Li(Ru)⁰ in tetragonal LiRuSn4 in I4/mcm (supercell size: 24 atoms, reference: pure elements) was studied in SevenNet-l3i5 (machine-learned potential), where its defect formation enthalpy ΔH_f equals 0.6 eV.
Within PW91, triclinic AlBr5ClSc in P1 (remark: doubtful: it includes the strain energy of another functional's geometry) is found to have an alloy formation enthalpy from the R-3 parent compounds ScAlCl6 and ScAlBr6 of 4.855 meV per atom.
trigonal CK2Sn2Te in P3m1 was studied in GGA-PBEsol (remark: without LO-TO splitting), where its top zone-centre optical mode equals 419 cm^-1.
orthorhombic ordered Si0.5Ge0.5O2 (100) in Cmmm (t_film = 12.3 Å) was studied in MACE-MPA-0 (machine-learned potential), where its surface formation energy equals 1.1 J/m².